Calculated properties

manganese diiodide (MnI2) in C2/m, -0.8% uniaxial strain along [010]
functional: rev-vdW-DF2
volume per atom: 32.5 Å^3/atom

BiSbSeTe2 in R3m
functional: optB88-vdW
volume per atom: 32.7 Å^3/atom

SnPdNiIn in P3m1
functional: r²SCAN
remark: doubtful: it includes the strain energy of another functional's geometry
formation enthalpy: 0.01 eV per atom

AlRu2W in Fm-3m
functional: SevenNet-l3i5 (machine-learned potential)
volume per atom: 14.5 Å^3/atom

AlGa5As5P in P3m1
functional: GGA-PBEsol
polycrystalline transverse sound velocity: 2.984 km/s
elastic Debye temperature θ_D: 350.7 K

AlBP2 in P3m1
functional: GGA-PBEsol
CBM effective mass: 0.41 mₑ

C14 Mn2Zr in P63/mmc
functional: GGA-PBE
near-Fermi-level density of states (DOS, window half-width ≈ 0.4 eV): 1.190 states/eV per atom
spin polarization ratio near the Fermi energy: 14.34 %
largest atomic spin magnetic moment: 1.409 Bohr magnetons

ZrMo3Se3Te5 in Pm, +2.25% biaxial strain in the (001) plane
functional: PBE+D3(BJ)
maximum distance from Mo to its first-shell neighbors: 2.996 Å
lattice strain perpendicular to the (001) planes: -2.405 %

SnZnCu2O4 in P-3m1, +2.25% biaxial strain in the (0001) plane
functional: LDA
near-Fermi-level density of states (DOS, window half-width ≈ 0.2 eV): 0.576 states/eV per atom
largest atomic spin magnetic moment: 0.000 Bohr magnetons

ZnMg6O7 in R-3m, -1% uniaxial strain along [11-20]
functional: rigid-ion Morse (force field)
volume per atom: 9.4 Å^3/atom

TaNbC2 in P-6m2
functional: MACE-MPA-0 (machine-learned potential)
formation enthalpy: -0.22 eV per atom

NaReO4 in I41/a, on the lattice of AgReO4
functional: GGA-PBE
CBM effective mass: 3.36 mₑ

MnCuO2 in P-1, at 5 GPa
functional: LAK
CBM effective mass: 1.04 mₑ

Zr2CaSrO6 in P4mm
functional: r²SCAN
remark: doubtful
directionally averaged hole effective mass (harmonic mean): 1.704 mₑ

Pd6Ge2Si in P-6, +0.75% shear strain between [0001] and [11-20]
functional: GGA-PBEsol
calculated energy gap: 0.00 eV

ordered Sn0.2Si0.8C in I-4m2, +5.4% shear strain between [100] and [001]
functional: MACE-MPA-0 (machine-learned potential)
energy difference ΔE with respect to the unstrained lattice: 16.75 meV/atom
τ: 8.611 GPa

BST 50/50 (BaSrTi2O6) in P4mm
functional: GGA-PBEsol
volume per atom: 12.3 Å^3/atom

PtCoFe6 in P4/mmm
functional: SevenNet-l3i5 (machine-learned potential)
bulk elastic modulus: 242 GPa

VMoS4, nanosheet, on the lattice of HfVS4
functional: GGA-PBEsol
near-Fermi-level density of states (DOS, window half-width ≈ 0.2 eV): 0.689 states/eV per atom
spin polarization ratio near the Fermi energy: -8.55 %
largest atomic spin magnetic moment: 0.585 Bohr magnetons

MoNbS4 in R3m
functional: GFN1-xTB (tight binding)
near-Fermi-level density of states (DOS, window half-width ≈ 0.2 eV): 0.747 states/eV per atom
arithmetic mean of the Voigt and Reuss shear moduli: 19.64 GPa
VRH Young's modulus: 52.43 GPa
elastic constant C11: 132.2 GPa
elastic constant C12: 41.28 GPa
elastic constant C13: 12.92 GPa

ε-tantalum mononitride in P-62m
functional: PET-MAD-S 1.6 (machine-learned potential)
elastic constant C44: 182.9 GPa
Poisson's ratio ν_H in the Hill approximation: 0.239
aggregate compressional wave velocity V_P: 6.011 km/s
polycrystalline transverse sound velocity: 3.521 km/s
elastic Debye temperature θ_D: 515.6 K

NbNiSi4 in F222, at 4 GPa
functional: GGA-PBE
lattice parameter a: 4.575 Å
b lattice parameter: 7.987 Å
c lattice constant: 8.893 Å
ρ_calc: 5.395 g/cm³
average distance from each atom to its closest neighbor: 2.581 Å
shortest Si–X distance (X in the first shell): 2.575 Å

Cd3BN3 in P4/mmm, +1% uniaxial strain along [100]
functional: r²SCAN
near-Fermi-level density of states (DOS, window half-width ≈ 0.2 eV): 0.078 states/eV per atom
energy difference ΔE with respect to the unstrained lattice: 0.664 meV/atom
axial stress under uniaxial loading (tensile positive): 1.571 GPa

LiNbO3-type magnesium metasilicate, -2.4% uniaxial strain along [1-100]
functional: GW (G0W0@PBE)
calculated minimum direct band gap: 8.439 eV
measured: unstrained MgSiO3 (enstatite, Pbca): band gap 8.8 eV (300 K, normal-incidence specular reflectance)

antifluorite diberyllium carbide, -2.25% uniaxial strain along [111], other dimensions held
functional: PET-OMAD-S (machine-learned potential)
energy difference ΔE with respect to the unstrained lattice: 5.083 meV/atom
axial stress under uniaxial loading (tensile positive): -11.17 GPa

NbBiCs4Br12 in R-3m, on the lattice of Cs4BiNbI12
functional: HSE06@PBE
calculated minimum direct band gap: 2.083 eV

Ni2PtCoMo4 in P4/mmm, on the lattice of Fe4CoPtNi2
functional: GGA-PBEsol
near-Fermi-level density of states (DOS, window half-width ≈ 0.2 eV): 0.810 states/eV per atom

C15 Zn2Zr in Fd-3m
functional: GGA-PBEsol
formation enthalpy: -0.31 eV per atom
measured: formation enthalpy -148 kJ/mol (298 K)

TaWN2 in P-6m2, -2.25% biaxial strain in the (10-10) plane
functional: r²SCAN
near-Fermi-level density of states (DOS, window half-width ≈ 0.2 eV): 0.399 states/eV per atom
average electron speed at the Fermi level: 5.588 10⁵ m/s

ordered Sn0.25Si0.75O2 in P3m1
functional: SevenNet-l3i5+D3(BJ) (machine-learned potential)
formation enthalpy: -2.32 eV per atom

RhRu in C2/m
functional: MACE-MPA-0 (machine-learned potential)
volume per atom: 14.1 Å^3/atom

arsenic(III) iodide (AsI3) in R-3
functional: GLLB-SC
calculated minimum direct band gap: 3.386 eV